Simulation summary

With r²SCAN+rVV10, we obtain for the (001) surface of HfZr3TiTcSe12 (P1) a γ_surf of 0.17 J m-2. With r²SCAN+rVV10, we obtain for the (11-22) hexagonal Zr2Th surface (P6/mmm) a γ_surf of 1.72 J m-2. Calculations on the (011) orthorhombic Ga4ScY surface (Imm2) with r2SCAN yield a γ_surf of 1.10 J m-2. With r2SCAN, we obtain for the (134) surface of Mg2Ta2Mo3N8 (Cmcm) (remark: may be polar) a γ_surf of 2.62 J m-2. With r2SCAN, we obtain for the (100) tetragonal Ba3SiO4 surface (I4/mcm) a γ_surf of 0.31 J m-2. Calculations on the (100) orthorhombic NiMg3O4 surface (Cmmm) with r²SCAN+U yield a γ_surf of 1.11 J m-2. With r²SCAN+rVV10, we obtain for the (100) triclinic Cu3Sr4Sb4S12 surface (P1) a γ_surf of 0.55 J m-2. Calculations on the (112) surface of (SF6)(F2) (C2/m) with r²SCAN+rVV10 yield a γ_surf of 0.09 J m-2. With r²SCAN+rVV10, we obtain for the (001) monoclinic HgAg2GeTeS3 surface (Cm) (remark: may be polar) a γ_surf of 0.88 J m-2. Calculations on the (010) orthorhombic Mn3As surface (Cmcm) with r2SCAN yield a γ_surf of 0.88 J m-2. Calculations on the (112) monoclinic HfMgLaSrO5F surface (P21) with r2SCAN yield a γ_surf of 1.28 J m-2. Calculations on the (170) orthorhombic Sn3Cu3Co4Hf4Sc3Sb4 surface (Imm2) (spin-restricted) with r2SCAN (remark: may be polar) yield a γ_surf of 1.82 J m-2. With r²SCAN+rVV10, we obtain for a (100) slab of tetragonal VO2Cl (vanadium dioxychloride) (P4/n) a γ_surf of 0.21 J m-2. Calculations on the (20-21) surface of TaPd3 (P63/mmc) with r2SCAN yield a γ_surf of 2.07 J m-2. Calculations on the (010) surface of Al3SbTe3 (Cm) with r²SCAN+rVV10 yield a γ_surf of 0.71 J m-2. With r2SCAN, we obtain for the (10-13) hexagonal Tc2Mo2C3 surface (P-6m2) a γ_surf of 3.34 J m-2. With r²SCAN+rVV10, we obtain for the (010) monoclinic PtRbCs5Te2 surface (Pm) a γ_surf of 0.29 J m-2. Calculations on the (101) orthorhombic CrO5P surface (Pnma) with r2SCAN yield a γ_surf of 0.58 J m-2. With r2SCAN, we obtain for the (201) tetragonal Ga4ZnCd2Cu4Na surface (P4/mbm) a γ_surf of 0.84 J m-2. Calculations on the (100) orthorhombic Ga2La2SrO7 surface (Ama2) with r2SCAN yield a γ_surf of 1.23 J m-2. Calculations on the (11-22) hexagonal W5N6 surface (P63/mcm) with r²SCAN+rVV10 yield a γ_surf of 3.14 J m-2. Calculations on the (001) tetragonal SnRuReSc3Cs surface (I4/mmm) with r2SCAN yield a γ_surf of 0.07 J m-2. With r2SCAN, we obtain for the (113) surface of RhIrP (P4/nmm) a γ_surf of 2.07 J m-2. With r²SCAN+rVV10, we obtain for the (110) orthorhombic IrNiGe2 surface (Pmc21) (spin-restricted) a γ_surf of 1.78 J m-2. Calculations on a (102) slab of orthorhombic RbReO4 (rubidium perrhenate) (Pnma) with r²SCAN+rVV10 yield a γ_surf of 0.27 J m-2. With r²SCAN+rVV10, we obtain for the (110) cubic SnCd30Se24S8 surface (P-43m) a γ_surf of 0.50 J m-2. With r²SCAN+U, we obtain for the (110) beta-bismuth iron oxide surface (Pnma) a γ_surf of 0.88 J m-2. Calculations on the (001) surface of WReAl2Ge2 (P4mm) with LDA yield a γ_surf of 1.99 J m-2. With r²SCAN+rVV10, we obtain for the (312) monoclinic Sc3CsS5 surface (C2/m) a γ_surf of 0.57 J m-2. With r2SCAN, we obtain for the (301) tetragonal WNb2B2 surface (P4/mbm) a γ_surf of 3.54 J m-2. Calculations on the (101) surface of CsRbPdGe2 (Pmma) with r²SCAN+rVV10 yield a γ_surf of 0.30 J m-2. Calculations on the (0001) rhombohedral MoCr3O6 surface (R3) with r²SCAN+U yield a γ_surf of 1.68 J m-2.